DFT results

[PBE] Sn₃SiGe₄ (Amm2), +0.8% uniaxial deformation along [001]: computed band gap = 0.0 eV